First-principles data

Calculations on the reaction SiH4(g) + H* → SiH3* + H2(g) (exchange with a surface group; the molecule's Si atom gives one of its own H atoms to the leaving group, and takes the surface's) at a surface Si atom on Si(001)-(2×1):H at an in-plane strain of +3.0% (cell cross-section 2.51 nm² parallel to the surface) with r2SCAN+rVV10 (remark: not checked against measurements) yield an adsorption energy before reaction (negative if bound) of -0.21 eV, a reaction energy (from the separated reactants to the separated products) of -0.17 eV, a reaction energy (from the separated reactants to the adsorbed products, before desorption) of -0.18 eV and a desorption energy of the gaseous product of 0.01 eV. Calculations on the reaction O-Zr(NEtMe)3* + NH3 → O-Zr(NH2)(NEtMe)2* + HNEtMe (co-reactant's ligand exchange; following O-H* + Zr(NEtMe)4 → O-Zr(NEtMe)3* + HNEtMe; the grafted Zr is bonded to one O and one OH of the surface) on OH-terminated α-cristobalite SiO2(101), 4.9 single SiOH/nm² (cell cross-section 1.63 nm² parallel to the surface) with ωB97M-V//r2SCAN+rVV10 (remark: not checked against measurements) yield an adsorption energy before reaction (negative if bound) of -0.70 eV, a reaction energy (from the separated reactants to the separated products) of 0.60 eV, a reaction energy (from the separated reactants to the separated products, at the best site found) of -0.02 eV, a reaction energy (from the separated reactants to the adsorbed products, before desorption) of -0.27 eV and a desorption energy of the gaseous product of 0.87 eV. Calculations on the reaction Ge2H6(g) → GeH3* + GeH3* (dissociative adsorption; GeH3 goes to the Ge atom and GeH3 to the Si atom) at neighbouring atoms of two dimers in one row (bare Si and bare Ge) on H/Si(001)-(2×1), H-covered everywhere but the reaction site (cell cross-section 2.36 nm² parallel to the surface) with HSE06-D3(BJ)//r2SCAN+rVV10 (remark: not checked against measurements) yield an adsorption energy before reaction (negative if bound) of -0.72 eV and a reaction energy (from the separated reactants to the product) of -2.83 eV. Calculations on the etch step *HfF + HF(g) → *HfF-F + H (on 1 O) (HF splitting its H-F bond; once the site has reacted with 1 HF) on unmodified (-111) face of monoclinic-phase HfO2 (simulation cell with a 1.31 nm² cross-section parallel to the surface) with rev-vdW-DF2//r2SCAN+rVV10 (remark: not checked against measurements) yield an adsorption energy before reaction (negative if bound) of -1.11 eV and a reaction energy (from the separated reactants to the product) of -1.24 eV. Calculations on the etch step (*N)2SiF2 + NH3(g) → (*N)SiF2(NH2) + *NH (NH3 breaking the Si-N back bond; once the site has reacted with 1 HF; the site also has a dative bond to *NH2) on β-Si3N4(0001) with 6.0 NH2 and 6.0 NH per nm² (1.50 nm² cell) with ωB97M-V//r2SCAN+rVV10 with a CCSD(T) cluster correction (remark: not checked against measurements) yield an adsorption energy before reaction (negative if bound) of -0.42 eV.